DFT results

interstitial O at the asymmetric 77° grain boundary (9 -5 -4 -3)/(-3 8 -5 -7) in hcp Ru, site ranked 10 of 116 from the most stable by a learned potential, 1.09 solute atoms per nm²
functional: PBEsol
remark: not checked against measurements
segregation energy E_seg, referenced to the lowest-energy site in bulk Ru (negative means segregation is favorable): -2.04 eV

trisilylamine adsorbed on bare monoclinic ZrO2(-111), associative (non-dissociative) adsorption at 0.75 nm⁻²
functional: RPBE-D3//r2SCAN+rVV10
remark: not checked against measurements; at best metastable, as a reacted form is lower in r2SCAN+rVV10
adsorption energy (negative if bound): -1.14 eV

layered hexagonal (held flat) AlN with In on 8.33% of the cation sites, clamped to the wurtzite phase's (0001) plane at 0% biaxial strain, one quasi-random Al44In4N48 cell
functional: HSE06 on r2SCAN+rVV10 geometries
remark: this method missed its lab check
calculated band gap (counting any defect levels): 4.2 eV

free pair of neutral chlorine and lead atoms, lowest state found, E_int/V_nn, with V_nn the nuclear repulsion energy
functional: scalar-relativistic r2SCAN
remark: not checked against measurements; lacks spin-orbit coupling, which matters here
ratio of the interatomic potential to the unscreened nuclear Coulomb repulsion at 1 Å: 0.00832
ratio of the interatomic potential to the unscreened nuclear Coulomb repulsion at 1.1 Å: 0.00606
ratio of the interatomic potential to the unscreened nuclear Coulomb repulsion at 1.2 Å: 0.00442
ratio of the interatomic potential to the unscreened nuclear Coulomb repulsion at 1.3 Å: 0.00319
ratio of the interatomic potential to the unscreened nuclear Coulomb repulsion at 1.4 Å: 0.00224
ratio of the interatomic potential to the unscreened nuclear Coulomb repulsion at 1.5 Å: 0.00152

rock salt-type Ga0.75Sc0.25N:Gd (2.08% of cations), zero external stress, random alloy modelled by one Ga35Sc12GdN48 SQS
functional: r2SCAN+rVV10
remark: this method missed its lab check
energy relative to the wurtzite phase: 464.0 meV per formula unit

m-HfO2(-111) chlorinated to 9.2 Cl per nm², reaction Hf* + Cl* + Hhfac(g) → Hf(hfac)* + HCl(g) at a top Hf atom (originally bonded to 4 O and 3 Cl), 1.31 nm² supercell
functional: ωB97M-V//r2SCAN+rVV10
remark: not checked against measurements; includes the strain of a crowded layer; may include a rearrangement of the surface
ΔE of ligand uptake: -0.85 eV

amorphous 5:1:6 indium-gallium-zinc oxide, O atom (bonded to 3 In and 1 Zn at 2.00 to 2.26 Å), melt-quench model no. 4, without defects
functional: r2SCAN with semicore states
remark: such values missed their lab check; a learned potential made the glass
electric quadrupole coupling constant C_Q of the O-17 nucleus: -1.64 MHz

gas-phase dissociative electron attachment e⁻ + RuEt → Ru + C2H5⁻
functional: r2SCAN-D4//ωB97X-D3(BJ)
remark: not checked against measurements; a species has a lower, rearranged form; an atom's spin-orbit lowering may be too small
thermochemical reaction threshold ΔE(0 K): 2.53 eV